DFT results

Task: estimate the the study of doping limits (r2SCAN+rVV10, against HSE06's band edges) result for chalcostibite CuSbS2.
Answer: n-type doping limit below the conduction band minimum 0.63 eV and p-type dopability limit above the valence band edge -0.25 eV

Q: What does the study of doping limits (r2SCAN, against HSE06's band edges) give for Cu2GaAlS4 in I-4, no. 82?
A: The n-type doping limit below the conduction band minimum is 1.03 eV and the p-type dopability limit above the valence band edge is -0.27 eV.

Q: What does the study of doping limits (r2SCAN, against HSE06's band edges) give for Ag4Bi2O5 in Pnna, no. 52?
A: The n-type doping limit below the conduction band minimum is 1.12 eV.

Q: What does the study of doping limits (r2SCAN+rVV10, against HSE06's band edges) give for ullmannite-type BiIrS?
A: The n-type doping limit below the conduction band minimum is -0.09 eV and the p-type dopability limit above the valence band edge is -0.67 eV.

Task: estimate the the study of doping limits (r2SCAN, against HSE06's band edges) result for ordered Sr0.75Ca0.25O in Cmmm, no. 65.
Answer: n-type doping limit below the conduction band minimum 0.077 eV and p-type dopability limit above the valence band edge 0.18 eV

Q: What does the study of doping limits (r2SCAN, against HSE06's band edges) give for CuZn2AlS4 in I-42m, no. 121?
A: The n-type doping limit below the conduction band minimum is 1.13 eV, the p-type dopability limit above the valence band edge is 0.42 eV and the lower of the n-type and p-type doping limits is 0.42 eV.

Q: What does the study of doping limits (r2SCAN, against HSE06's band edges) give for BaZr(BO3)2 in R-3c, no. 167?
A: The n-type doping limit below the conduction band minimum is 0.99 eV.

Q: What does the study of doping limits (r2SCAN+rVV10, against HSE06's band edges) give for AgIn2AsTe2 in I-4m2, no. 119?
A: The n-type doping limit below the conduction band minimum is -0.11 eV and the p-type dopability limit above the valence band edge is 0.03 eV.